DFT results

Compound; Case; Functional; Remark; Standard Gibbs free energy change at 25 °C [kJ mol⁻¹]
the aqueous conversion of [Fe(C2H8N2)2(H2O)2]³⁺ (octahedral, doublet, ligand bound by 4 amine N) to [Fe(C2H8N2)(C2H9N2)(OH)(H2O)2]³⁺ (octahedral, sextet, ligand bound by 3 amine N, protonated at amine N); "balanced by liquid water; ligand, in any protonation state: ethylenediamine"; ωB97M-V/SMD//B3LYP-D4 with no outer waters; not checked against measurements; -4.2
the aqueous conversion of [MoO2(C2H3O2)(C2H4O2)(OH)(H2O)] (distorted octahedral, singlet, ligand bound by 2 carboxyl O, protonated at carboxyl O) to [MoO2(C2H3O2)2] (octahedral, singlet, ligand bound by 4 carboxyl O); "balanced by liquid water; ligand, in any protonation state: acetate"; ωB97M-V/SMD//B3LYP-D4 with no outer waters; not checked against measurements; 1.1
aqueous conversion of [Ge(C4H4O6)(OH)2(H2O)] (trigonal bipyramidal, singlet, ligand bound by 1 alcohol O and 1 carboxyl O, protonated at alcohol O and carboxyl O) to [Ge(C4H4O6)(OH)2] (tetrahedral, singlet, ligand bound by 1 alcohol O and 1 carboxyl O, protonated at alcohol O and carboxyl O); "balanced by liquid water; ligand, in any protonation state: L-tartrate"; LC-ωPBE-D3(BJ)/SMD//B3LYP-D4 with no outer waters; not checked against measurements; 10.9
aqueous conversion of [TaO(C3H2O4)(OH)2(H2O)]⁻ (distorted octahedral, singlet, ligand bound by 2 carboxyl O) to [Ta(C3H2O4)(OH)4]⁻ (octahedral, singlet, ligand bound by 2 carboxyl O); "balanced by liquid water; ligand, in any protonation state: malonate"; r2SCAN-D4/SMD//B3LYP-D4 with no outer waters; not checked against measurements; -8.3
the aqueous conversion of [Zn(C4H5O6)(H2O)4]⁺ (octahedral, singlet, ligand bound by 1 alcohol OH and 1 carboxyl O, protonated at alcohol O, carboxyl O and coordinated alcohol O) to [Zn(C4H5O6)(H2O)5]⁺ (octahedral, singlet, ligand bound by 1 carboxyl O, protonated at alcohol O ×2 and carboxyl O); "balanced by liquid water; ligand, in any protonation state: L-tartrate"; r2SCAN-D4/SMD//B3LYP-D4 with no outer waters; not checked against measurements; 2.6
aqueous conversion of [Ga(C2H8N2)(OH)(H2O)3]²⁺ (octahedral, singlet, ligand bound by 2 amine N) to [Ga(C2H8N2)(OH)(H2O)2]²⁺ (trigonal bipyramidal, singlet, ligand bound by 2 amine N); "balanced by liquid water; ligand, in any protonation state: ethylenediamine"; PBE0-D3(BJ)/SMD//B3LYP-D4 with no outer waters; not checked against measurements; 9.3
aqueous conversion of [Co(C2H4NO2)2(H2O)2] (octahedral, quartet, ligand bound by 2 amine N and 2 carboxyl O) to [Co(C2H4NO2)2(H2O)3] (octahedral, quartet, ligand bound by 2 amine N and 1 carboxyl O); "balanced by liquid water; ligand, in any protonation state: glycinate"; r2SCAN-D4/SMD//B3LYP-D4 with no outer waters; not checked against measurements; 24.9
aqueous conversion of [Cu(CH2N5)2]⁻ (linear, singlet, ligand bound by 2 ring N) to [Cu(CH2N5)2(H2O)]⁻ (T-shaped, singlet, ligand bound by 2 ring N); "balanced by liquid water; ligand, in any protonation state: 5-aminotetrazolate"; ωB97M-V/SMD//B3LYP-D4 with 12 explicit outer waters and a learned potential's vibrations; "not checked against measurements; unsure by about 10 kJ/mol"; 7.0
aqueous conversion of [MoO2F(OH)3]³⁻ (distorted octahedral, doublet) to [MoO3F(OH)]³⁻ (trigonal bipyramidal, doublet); mass-balanced with liquid-phase water; PBE0-D3(BJ)/SMD//B3LYP-D4 with no outer waters; not checked against measurements; 12.8
aqueous conversion of [Zn(C6H5O7)(H2O)3]⁻ (octahedral, singlet, ligand bound by 1 alcohol OH and 2 carboxyl O, protonated at coordinated alcohol O) to [Zn(C6H5O7)(H2O)4]⁻ (octahedral, singlet, ligand bound by 1 alcohol OH and 1 carboxyl O, protonated at coordinated alcohol O); "balanced by liquid water; ligand, in any protonation state: citrate"; LC-ωPBE-D3(BJ)/SMD//B3LYP-D4 with no outer waters; not checked against measurements; 26.7
aqueous conversion of [Zn(H2PO4)(H2O)5]⁺ (octahedral, singlet, ligand bound by 1 phosphoryl O, protonated at phosphoryl O ×2) to [Zn(H2PO4)(H2O)4]⁺ (trigonal bipyramidal, singlet, ligand bound by 1 phosphoryl O, protonated at phosphoryl O ×2); "balanced by liquid water; ligand, in any protonation state: phosphate"; r2SCAN-D4/SMD//B3LYP-D4 with no outer waters; not checked against measurements; 14.7
aqueous conversion of [Ti(C7H4O3)(OH)2(H2O)2] (distorted octahedral, singlet, ligand bound by 1 carboxyl O and 1 phenolic O) to [Ti(C7H5O3)(OH)3] (trigonal bipyramidal, singlet, ligand bound by 1 carboxyl O and 1 phenolic O, protonated at carboxyl O); "balanced by liquid water; ligand, in any protonation state: salicylate"; ωB97M-V/SMD//B3LYP-D4 with no outer waters; not checked against measurements; 8.0
aqueous conversion of [Hf(C3H6NO2)(OH)3(H2O)] (distorted octahedral, singlet, ligand bound by 1 amine N and 1 carboxyl O) to [Hf(C3H6NO2)(OH)3(H2O)2] (capped trigonal prismatic, singlet, ligand bound by 1 amine N and 1 carboxyl O); "balanced by liquid water; ligand, in any protonation state: L-alaninate"; r2SCAN-D4/SMD//B3LYP-D4 with no outer waters; not checked against measurements; 26.1
the aqueous conversion of [Co(CH2N5)(OH)(H2O)3] (trigonal bipyramidal, quartet, ligand bound by 1 ring N) to [Co(CH2N5)(OH)(H2O)2] (tetrahedral, quartet, ligand bound by 1 ring N); "balanced by liquid water; ligand, in any protonation state: 5-aminotetrazolate"; r2SCAN-D4/SMD//B3LYP-D4 with no outer waters; not checked against measurements; 5.4
the aqueous conversion of [Ta(C7H5O2)(OH)4(H2O)] (distorted octahedral, singlet, ligand bound by 1 carboxyl O) to [Ta(C7H5O2)(OH)4] (octahedral, singlet, ligand bound by 2 carboxyl O); "balanced by liquid water; ligand, in any protonation state: benzoate"; PBE0-D3(BJ)/SMD//B3LYP-D4 with no outer waters; not checked against measurements; 9.4
aqueous conversion of [Fe(C6H4N3)(H2O)5]⁺ (octahedral, quintet, ligand bound by 1 ring N) to [Fe(C6H5N3)(OH)(H2O)4]⁺ (octahedral, quintet, ligand bound by 1 ring N, protonated at ring N); "balanced by liquid water; ligand, in any protonation state: benzotriazole"; ωB97M-V/SMD//B3LYP-D4 with no outer waters; not checked against measurements; 16.2
aqueous conversion of [Sn(C2H8NO)(OH)(H2O)3]²⁺ (roughly square pyramidal, singlet, ligand bound by 1 alcohol OH, protonated at amine N and coordinated alcohol O) to [Sn(C2H7NO)(H2O)3]²⁺ (square pyramidal, singlet, ligand bound by 1 alcohol OH and 1 amine N, protonated at coordinated alcohol O); "balanced by liquid water; ligand, in any protonation state: ethanolamine"; ωB97M-V/SMD//B3LYP-D4 with no outer waters; not checked against measurements; -5.0
aqueous conversion of [Ni(OH)3(H2O)3]⁻ (distorted octahedral, triplet) to [Ni(OH)3(H2O)2]⁻ (square pyramidal, triplet); mass-balanced with liquid-phase water; LC-ωPBE-D3(BJ)/SMD//B3LYP-D4 with no outer waters; not checked against measurements; -10.1
the aqueous conversion of [Ni(OH)2(H2O)4]⁺ (octahedral, doublet) to [NiO(H2O)5]⁺ (octahedral, quartet); balanced by liquid water; LC-ωPBE-D3(BJ)/SMD//B3LYP-D4 with no outer waters; not checked against measurements; -3.1
the aqueous conversion of [Mg(OH)2(H2O)4] (distorted octahedral, singlet) to [Mg(OH)2(H2O)3] (trigonal bipyramidal, singlet); balanced by liquid water; ωB97M-V/SMD//B3LYP-D4 with no outer waters; not checked against measurements; -15.1
aqueous conversion of [In(NCS)(H2O)5]²⁺ (octahedral, singlet, ligand bound by 1 N) to [In(NCS)(H2O)6]²⁺ (pentagonal bipyramidal, singlet, ligand bound by 1 N); "balanced by liquid water; ligand, in any protonation state: thiocyanate"; ωB97M-V/SMD//B3LYP-D4 with no outer waters; not checked against measurements; 19.1
aqueous conversion of [AsO2(HO2)(OH)]⁻ (tetrahedral, singlet, ligand bound by 1 O, protonated at O) to [As(HO2)(OH)5]⁻ (octahedral, singlet, ligand bound by 1 O, protonated at O); "balanced by liquid water; ligand, in any protonation state: peroxide"; PBE0-D3(BJ)/SMD//B3LYP-D4 with no outer waters; not checked against measurements; 33.8
aqueous conversion of [Cu(NO2)(H2O)3] (tetrahedral, singlet, ligand bound by 1 N) to [Cu(NO2)(H2O)] (linear, singlet, ligand bound by 1 N); "balanced by liquid water; ligand, in any protonation state: nitrite"; ωB97M-V/SMD//B3LYP-D4 with 12 explicit outer waters and a learned potential's vibrations; "not checked against measurements; unsure by about 10 kJ/mol"; 16.0
aqueous conversion of [SnCl2(H2O)4]²⁺ (octahedral, singlet) to [SnCl2(H2O)5]²⁺ (pentagonal bipyramidal, singlet); mass-balanced with liquid-phase water; r2SCAN-D4/SMD//B3LYP-D4 with no outer waters; not checked against measurements; 9.3